formula  case  theory  remark  surface stress along the cell's 5.43 Å edge (positive if tensile) [N/m]  surface stress perpendicular to the cell's 5.43 Å edge (positive if tensile) [N/m]  magnitude of the shear surface stress along the cell's 5.43 Å edge [N/m]
isolated slab of 6 cation layers cleaved from bulk Fm-3m fluorite CeO2 parallel to (100)  each surface carrying 1 added HF per 29 Å²  r2SCAN+rVV10  not checked against measurements  -0.11  -0.12  0.00